DFT results

1. amorphous Ga2O3, Ga atom (neighbours O at 1.80, 1.85, 1.88 and 1.93 Å; nearest metal Ga at 2.98 Å; 7.28 Å from the defect) at an O vacancy (charge +1; the missing O was bonded to 3 Ga; nearest metals Ga at 1.9 Å, Ga at 2.2 Å, Ga at 3.1 Å, Ga at 3.1 Å and Ga at 3.2 Å): r²SCAN (remark: not checked against measurements; a learned potential made the glass; this method's Ga and In couplings were 30 to 70% too small in two measured radicals; the isotropic part lacks core polarization; this form is never the stable one in HSE06) Ga-69 isotropic HFCC 249 MHz, ⁶⁹Ga hyperfine tensor eigenvalue closest to zero 239 MHz, ⁶⁹Ga hyperfine principal value (intermediate in magnitude) 240 MHz, principal ⁶⁹Ga hyperfine coupling constant of largest magnitude 267 MHz